Within r2SCAN, Cs2BaW2O8 [C2/c] is found to have a crystal density of 5.72 g/cm³, a decomposition energy (negative if stable) of -1 meV per atom and a cohesive energy of 5.84 eV/atom.

monoclinic Sc₂O₂Te [P2₁/m, monoclinic] was studied in r2SCAN, where its crystal density equals 4.85 g/cm³ and its cohesive energy equals 6.26 eV/atom.

Within r2SCAN+rVV10, Cs2Pt3HfTe6 [R-3m] is found to have a crystal density of 7.59 g/cm³, a decomposition energy (negative if stable) of 126 meV per atom and a cohesive energy of 4.20 eV/atom.

Within r2SCAN+rVV10, orthorhombic InSe [Pbca, orthorhombic] is found to have a crystal density of 6.01 g/cm³, a decomposition energy (negative if stable) of 24 meV per atom and a cohesive energy of 3.29 eV/atom. As measured, InSe (phase not stated) has a density of 5.55 g/cm³.

hexagonal ZrCl₂ [P6₃/mmc, hexagonal] was studied in r2SCAN+rVV10, where its crystal density equals 4.19 g/cm³, its decomposition energy (negative if stable) equals -102 meV per atom and its cohesive energy equals 4.91 eV/atom.

cubic AlSI [P2₁3, cubic] was studied in r2SCAN, where its crystal density equals 3.15 g/cm³, its decomposition energy (negative if stable) equals 69 meV per atom and its cohesive energy equals 3.59 eV/atom.

Within r2SCAN+rVV10, tetragonal CdSnP₂ [P4̄m2, tetragonal] is found to have a crystal density of 4.84 g/cm³, a decomposition energy (negative if stable) of 23 meV per atom and a cohesive energy of 3.11 eV/atom. As measured, CdSnP2 (chalcopyrite, I-42d) has a density of 4.853 g/cm³ (X-ray).

Within r2SCAN, orthorhombic Hf₂Ta₂O₉ [Amm2, orthorhombic] is found to have a crystal density of 7.90 g/cm³, a decomposition energy (negative if stable) of 25 meV per atom and a cohesive energy of 7.56 eV/atom.

Within r2SCAN, rhombohedral BSO₄F [R3, rhombohedral] is found to have a crystal density of 2.41 g/cm³, a decomposition energy (negative if stable) of -4 meV per atom and a cohesive energy of 4.92 eV/atom.

Within r2SCAN, rhombohedral Zr₃Mo₃SiC₅ [R3m, rhombohedral] is found to have a crystal density of 7.32 g/cm³, a decomposition energy (negative if stable) of 45 meV per atom and a cohesive energy of 6.97 eV/atom.

Within r2SCAN, rhombohedral Fe₃RuO₆ [R3, rhombohedral] is found to have a crystal density of 5.97 g/cm³, a decomposition energy (negative if stable) of 67 meV per atom and a cohesive energy of 5.20 eV/atom.

orthorhombic K₃AgAl₄O₈ [P2₁2₁2₁, orthorhombic] was studied in r2SCAN+rVV10, where its crystal density equals 3.52 g/cm³, its decomposition energy (negative if stable) equals 36 meV per atom and its cohesive energy equals 5.39 eV/atom.